With TASK, we obtain for a Si vacancy defect near the (001) Si/Si3N4 interface (9.3 Å into Si from interface 1, 4-fold Si-coordinated site) (remark: one site in one model; a nearby site is lower; a lower state of another sort isn't counted; the defect moves or rebonds away from this site; the carrier is trapped on other atoms nearby; the same calculation in HSE06 missed its lab check) an effective correlation energy U (charge -1) of 0.45 eV.

Calculations on a vacant Ge site near the interface between a SiO2 layer and the underlying Si0.75Ge0.25(110) held at the in-plane lattice constant of Si (depth 2.8 Å in Si0.75Ge0.25 from interface 1, 4 Si nearest neighbours) with hybrid DFT (HSE06) (remark: one site in one model; a nearby site is lower; a lower state of another sort isn't counted; includes a wider rearrangement of the stack; not converged with the cell's size; this method missed its lab check) yield an effective correlation energy U (charge 0) of 1.29 eV and an effective correlation energy U (charge -1) of 0.18 eV.

Calculations on Si on C's site near the interface of nitrided SiO2 on the polar faces of 4H-SiC (3.1 Å into the 4H-SiC from interface 2, the C face, (000-1), of 4H-SiC against nitrided SiO2, at a site bonded to 4 Si) with hybrid DFT (HSE06) (remark: one site in one model; includes a wider rearrangement of the stack; not converged with the cell's size; a broken-symmetry spin state; this method missed its lab check) yield an effective correlation energy U (charge +3) of 0.07 eV and an effective correlation energy U (charge +2) of -0.19 eV.

With HISS, we obtain for substitutional tantalum (Ta_Hf) near the interface in an amorphous HfO2-on-SiO2 stack, both layers amorphous (d = 0.1 Å from interface 2 into a-HfO2, local coordination 7 × O) (remark: one site in one model; includes a wider rearrangement of the stack; the same calculation in HSE06 missed its lab check) an effective correlation energy U (charge 0) of -0.01 eV.

With hybrid DFT (HSE06), we obtain for the H interstitial near the amorphous Al2O3/bixbyite In2O3(001) interface (z = 0.6 Å into a-Al2O3 (z = 0 at interface 2), nearest bonded atoms 1 O at q = +1 and 2 Al at q = -1) (remark: one site in one model; its depth differs with its charge; this method missed its lab check) an effective correlation energy U (charge 0) of -3.65 eV.

Calculations on oxygen vacancy near the a-La2O3/a-HfO2 interface (distance to interface 1 = 1.2 Å, in a-La2O3, nearest neighbors 1 × Hf, 3 × La) with HISS (remark: one site in one model; the same calculation in HSE06 missed its lab check) yield an effective correlation energy U (charge 0) of 0.77 eV and an effective correlation energy U (charge -1) of 0.28 eV.

With hybrid DFT (HSE06), we obtain for Co on Si's site near the interface of pseudomorphic Si0.75Ge0.25 on Si(001) (depth 2.1 Å in Si0.75Ge0.25 from interface 1, 4 Si nearest neighbours) (remark: one site in one model) an effective correlation energy U (charge -1) of 0.38 eV.

Calculations on V_O defect in the interface region of HfO2 on GaAs(110) (a-HfO2, 2.0 Å from interface 1 = upper GaAs(110) surface in contact with HfO2, 3×Hf coordination) with HISS (remark: one site in one model; the same calculation in HSE06 missed its lab check) yield an effective correlation energy U (charge 0) of 1.05 eV and an effective correlation energy U (charge -1) of -0.64 eV.

Calculations on interstitially incorporated O close to where the SiO2 film meets the Si(001) substrate in model 3 (host a-SiO2, depth from interface 1: 2.4 Å, bonded neighbors: 2 Si at q = 0, 2 Si at q = -2) with TASK (remark: one site in one model; the defect moves or rebonds away from this site; its depth differs with its charge; the same calculation in HSE06 missed its lab check) yield an effective correlation energy U (charge -1) of 0.55 eV.

With TASK, we obtain for an O vacancy near the interface of orthorhombic HfO2(100) on amorphous Al2O3 (distance to interface 2 = 0.1 Å, in a-Al2O3, nearest neighbors 2 × Al, 2 × Hf) (remark: one site in one model; a lower structure may be missing; the same calculation in HSE06 missed its lab check) an effective correlation energy U (charge +1) of -0.17 eV.

Calculations on Ga interstitial near the amorphous Al2O3/amorphous InGaZn4O7 interface (4.7 Å into the amorphous Al2O3 from interface 1, bonded to 5 O at charge +3, bonded to 1 Al + 2 O at charge +1) with DFT (r2SCAN) (remark: one site in one model; not converged with the cell's size; the same calculation in HSE06 missed its lab check) yield an effective correlation energy U (charge +2) of -1.23 eV.

Calculations on N on O's site in amorphous In-Ga-Zn oxide (In:Ga:Zn = 2:3:1) (at an O site originally bonded to Ga at 1.98 Å, In at 2.14 Å, In at 2.20 Å, In at 2.28 Å) with hybrid DFT (HSE06) (remark: a learned potential made the glass; not checked against measurements, and a related check on crystals missed; a single hole may be bound too weakly; one site in one model) yield an effective correlation energy U of -1.88 eV.

Calculations on a Ga vacancy near the interface of Al2SiO5 on GaN(0001) (6.1 Å into the GaN from interface 1, the Ga face, (0001), of GaN against Al2SiO5, at a site bonded to 4 N) with HISS (remark: one site in one model; the defect moves or rebonds away from this site; a broken-symmetry spin state; the same calculation in HSE06 missed its lab check) yield an effective correlation energy U (charge +1) of -0.16 eV.

Calculations on an intact O2 molecule in the interstitial space of amorphous In–Ga–Zn oxide (In/Ga/Zn = 2/1/2) (void-adjacent site whose q = 0 configuration is triplet O2 with neither O metal-bound) with DFT (r2SCAN) (remark: a learned potential made the glass; not checked against measurements, and a related check on crystals missed; one site in one model; includes a lasting rearrangement of the glass) yield an effective correlation energy U of -0.64 eV.

With HISS, we obtain for a missing O atom near the interface of noncrystalline Al2O3 with the β-Ga2O3(-201) surface (d = 3.1 Å from interface 1 into a-Al2O3, local coordination 3 × Al) (remark: one site in one model; a lower structure may be missing; the same calculation in HSE06 missed its lab check) an effective correlation energy U (charge +1) of -0.86 eV.

Calculations on N on O's site near the interface of SiO2 on the polar faces of Al0.25Ga0.75N (2.5 Å into the amorphous SiO2 from interface 2, the N face, (000-1), of Al0.25Ga0.75N against SiO2, at a site bonded to 2 Si) with hybrid DFT (HSE06) (remark: one site in one model; includes a wider rearrangement of the stack; not converged with the cell's size; this method missed its lab check) yield an effective correlation energy U (charge +2) of 0.46 eV and an effective correlation energy U (charge +1) of 0.47 eV.